- LaYBi (space group I4/mmm): r2SCAN+rVV10 number of 6s electrons per bismuth atom in filled states 1.6, centre of gravity of the occupied Bi 6s states with respect to the Fermi energy -11.25 eV, number of 6p electrons per bismuth atom in filled states 3.7, centre of gravity of the occupied Bi 6p states with respect to the Fermi energy -2.85 eV
- Cu2 Ge1 Hg1 S3 Te1 (space group Cm): r2SCAN number of 3d electrons per copper atom in filled states 9.8, band center ε_3d − E_VBM of occupied Cu states -2.02 eV, number of 5d electrons per mercury atom in filled states 10, band center ε_5d − E_VBM of occupied Hg states -7.37 eV, number of 4s electrons per germanium atom in filled states 1.3, band center ε_4s − E_VBM of occupied Ge states -10.45 eV
- O12 P4 Sb1 (space group P-1): r2SCAN number of 2p electrons per oxygen atom in filled states 4.9, band center ε_2p − E_VBM of occupied O states -3.97 eV
- Mn1 O6 Sr2 Te1 (space group I4/m): r2SCAN+U number of 3d electrons per manganese atom in filled states 5.2, band center ε_3d − E_VBM of occupied Mn states -2.62 eV, number of 5s electrons per tellurium atom in filled states 0.7, band center ε_5s − E_VBM of occupied Te states -10.67 eV, number of 5p electrons per tellurium atom in filled states 1.2, band center ε_5p − E_VBM of occupied Te states -6.82 eV
- F1 Ga1 La1 (space group R-3m): r2SCAN number of 4p electrons per gallium atom in filled states 2.2, band center ε_4p − E_VBM of occupied Ga states -1.97 eV, number of 2p electrons per fluorine atom in filled states 5.5, band center ε_2p − E_VBM of occupied F states -7.20 eV
- Ba2 In1 Sn3 Zn4 (space group P-4m2): r2SCAN number of 5p electrons per indium atom in filled states 2.7, centre of gravity of the occupied In 5p states with respect to the Fermi energy -2.64 eV, number of 5s electrons per tin atom in filled states 1.7, centre of gravity of the occupied Sn 5s states with respect to the Fermi energy -7.39 eV, number of 5p electrons per tin atom in filled states 3.8, centre of gravity of the occupied Sn 5p states with respect to the Fermi energy -2.41 eV
- Au1 In1 Pt2 (space group P4/mmm): r2SCAN number of 5p electrons per indium atom in filled states 2.1, centre of gravity of the occupied In 5p states with respect to the Fermi energy -4.82 eV
- At1 Ba1 Co1 O6 (space group P312): r2SCAN+U number of 5p electrons per barium atom in filled states 5.9, band center ε_5p − E_VBM of occupied Ba states -10.33 eV, number of 3d electrons per cobalt atom in filled states 7.1, band center ε_3d − E_VBM of occupied Co states -1.99 eV, number of 6p electrons per astatine atom in filled states 1.6, band center ε_6p − E_VBM of occupied At states -5.71 eV
- Pd4Au3Sb2 (space group C2/m): r2SCAN number of 5p electrons per antimony atom in filled states 3.3, centre of gravity of the occupied Sb 5p states with respect to the Fermi energy -4.45 eV
- Au1 Co1 Pd6 (space group P4/mmm): r2SCAN number of 3d electrons per cobalt atom in filled states 7.5, centre of gravity of the occupied Co 3d states with respect to the Fermi energy -2.72 eV, number of 4d electrons per palladium atom in filled states 9.3, centre of gravity of the occupied Pd 4d states with respect to the Fermi energy -2.57 eV, number of 5d electrons per gold atom in filled states 9.7, centre of gravity of the occupied Au 5d states with respect to the Fermi energy -4.10 eV
- La2RuGe2 (space group C2/m): r2SCAN number of 4s electrons per germanium atom in filled states 1.4, centre of gravity of the occupied Ge 4s states with respect to the Fermi energy -8.42 eV, number of 4p electrons per germanium atom in filled states 2.7, centre of gravity of the occupied Ge 4p states with respect to the Fermi energy -2.44 eV
- Co2 Ga8 Ni1 (space group Cmmm): r2SCAN number of 4p electrons per gallium atom in filled states 2.1, centre of gravity of the occupied Ga 4p states with respect to the Fermi energy -4.04 eV
- Cu3 F2 S2 (space group P21/c): r2SCAN number of 3d electrons per copper atom in filled states 9.4, centre of gravity of the occupied Cu 3d states with respect to the Fermi energy -2.61 eV, number of 3p electrons per sulfur atom in filled states 4.7, centre of gravity of the occupied S 3p states with respect to the Fermi energy -3.58 eV, number of 2p electrons per fluorine atom in filled states 5.7, centre of gravity of the occupied F 2p states with respect to the Fermi energy -5.19 eV
- C6H6AgClO4 (space group Cmcm): r2SCAN+rVV10 number of 2p electrons per oxygen atom in filled states 4.7, band center ε_2p − E_VBM of occupied O states -3.72 eV, number of 3p electrons per chlorine atom in filled states 1.4, band center ε_3p − E_VBM of occupied Cl states -8.25 eV
- Al1 Hf1 Ir1 Rh1 (space group F-43m): r2SCAN number of 3p electrons per aluminum atom in filled states 2.2, centre of gravity of the occupied Al 3p states with respect to the Fermi energy -4.36 eV
- Ba4 In1 Sn1 (space group C2/c): r2SCAN number of 5p electrons per barium atom in filled states 6.0, centre of gravity of the occupied Ba 5p states with respect to the Fermi energy -14.42 eV, number of 5s electrons per indium atom in filled states 1.7, centre of gravity of the occupied In 5s states with respect to the Fermi energy -4.74 eV, number of 5p electrons per indium atom in filled states 3.3, centre of gravity of the occupied In 5p states with respect to the Fermi energy -0.61 eV
- NdAlO3 perovskite (space group R-3c): r2SCAN number of 5d electrons per neodymium atom in filled states 1.2, band center ε_5d − E_VBM of occupied Nd states -2.60 eV, number of 3p electrons per aluminum atom in filled states 0.6, band center ε_3p − E_VBM of occupied Al states -3.90 eV, number of 2p electrons per oxygen atom in filled states 5.0, band center ε_2p − E_VBM of occupied O states -2.18 eV
- C4H12N18O4Zn (space group P21/c): r2SCAN+rVV10 number of 2p electrons per nitrogen atom in filled states 3.2, band center ε_2p − E_VBM of occupied N states -4.57 eV, number of 1s electrons per hydrogen atom in filled states 0.4, band center ε_1s − E_VBM of occupied H states -7.62 eV
- Cl6 F2 Mn1 (space group C2/m): r2SCAN+rVV10 number of 3d electrons per manganese atom in filled states 4.9, centre of gravity of the occupied Mn 3d states with respect to the Fermi energy -3.13 eV, number of 3p electrons per chlorine atom in filled states 4.9, centre of gravity of the occupied Cl 3p states with respect to the Fermi energy -2.63 eV, number of 2p electrons per fluorine atom in filled states 5.6, centre of gravity of the occupied F 2p states with respect to the Fermi energy -4.19 eV
- Pd2NbGa (space group P4/mmm): r2SCAN number of 4p electrons per gallium atom in filled states 2.2, centre of gravity of the occupied Ga 4p states with respect to the Fermi energy -4.57 eV
- ordered YTe0.75S0.25 (space group R-3m): r2SCAN+rVV10 number of 4d electrons per yttrium atom in filled states 2.2, number of 5s electrons per tellurium atom in filled states 1.6, centre of gravity of the occupied Te 5s states with respect to the Fermi energy -12.89 eV, number of 5p electrons per tellurium atom in filled states 4.5, centre of gravity of the occupied Te 5p states with respect to the Fermi energy -4.55 eV, number of 3p electrons per sulfur atom in filled states 4.6
- K3B3O4(OH)4·2H2O (space group Cmc21): r2SCAN number of 2p electrons per oxygen atom in filled states 5.0, band center ε_2p − E_VBM of occupied O states -2.90 eV
- Rh1 Sb5 Zr10 (space group I422): r2SCAN number of 5p electrons per antimony atom in filled states 3.6, centre of gravity of the occupied Sb 5p states with respect to the Fermi energy -3.73 eV
- Au4 Cu1 Pd1 (space group C2/m): r2SCAN number of 4d electrons per palladium atom in filled states 9.5, centre of gravity of the occupied Pd 4d states with respect to the Fermi energy -2.27 eV, number of 3d electrons per copper atom in filled states 9.8, centre of gravity of the occupied Cu 3d states with respect to the Fermi energy -2.14 eV, number of 5d electrons per gold atom in filled states 9.7, centre of gravity of the occupied Au 5d states with respect to the Fermi energy -4.35 eV
- Ni1 U1 Zn1 (space group P-62m): r2SCAN number of 3d electrons per zinc atom in filled states 9.9, centre of gravity of the occupied Zn 3d states with respect to the Fermi energy -7.23 eV
- Ir1 Rh1 Sn2 Sr1 (space group P4/nmm): r2SCAN number of 4d electrons per rhodium atom in filled states 8.6, centre of gravity of the occupied Rh 4d states with respect to the Fermi energy -2.41 eV, number of 5d electrons per iridium atom in filled states 8.3, centre of gravity of the occupied Ir 5d states with respect to the Fermi energy -2.50 eV, number of 5s electrons per tin atom in filled states 1.4, centre of gravity of the occupied Sn 5s states with respect to the Fermi energy -7.92 eV
- Au3 Ir2 La6 Pt1 (space group C2/m): r2SCAN number of 5d electrons per lanthanum atom in filled states 2.0, centre of gravity of the occupied La 5d states with respect to the Fermi energy -2.65 eV, number of 4f electrons per lanthanum atom in filled states 0.2, centre of gravity of the occupied La 4f states with respect to the Fermi energy -2.38 eV, number of 5d electrons per iridium atom in filled states 8.0, centre of gravity of the occupied Ir 5d states with respect to the Fermi energy -2.60 eV
- Na2Cu2SnS4 (space group C2/m): r2SCAN number of 3d electrons per copper atom in filled states 9.7, centre of gravity of the occupied Cu 3d states with respect to the Fermi energy -2.27 eV, number of 5s electrons per tin atom in filled states 1.3, centre of gravity of the occupied Sn 5s states with respect to the Fermi energy -8.43 eV, number of 5p electrons per tin atom in filled states 1.9, number of 3p electrons per sulfur atom in filled states 4.9
- Ba1 O6 Sr1 W1 Y1 (space group P2): r2SCAN+U number of 2p electrons per oxygen atom in filled states 5.0, band center ε_2p − E_VBM of occupied O states -4.15 eV
- S2 Sr1 (space group Immm): r2SCAN+rVV10 number of 3p electrons per sulfur atom in filled states 4.8, band center ε_3p − E_VBM of occupied S states -3.09 eV
- Ag1 Cl8 Li2 Pu1 (space group P-1): r2SCAN+U number of 4d electrons per silver atom in filled states 9.5, band center ε_4d − E_VBM of occupied Ag states -3.16 eV, number of 6d electrons per plutonium atom in filled states 2.2, number of 5f electrons per plutonium atom in filled states 4.8, band center ε_5f − E_VBM of occupied Pu states -2.27 eV, number of 3p electrons per chlorine atom in filled states 5.4
- Bi2 Pd5 (space group C2/m): r2SCAN number of 4d electrons per palladium atom in filled states 9.4, centre of gravity of the occupied Pd 4d states with respect to the Fermi energy -2.71 eV, number of 6s electrons per bismuth atom in filled states 1.7, centre of gravity of the occupied Bi 6s states with respect to the Fermi energy -11.26 eV, number of 6p electrons per bismuth atom in filled states 3.1, centre of gravity of the occupied Bi 6p states with respect to the Fermi energy -4.02 eV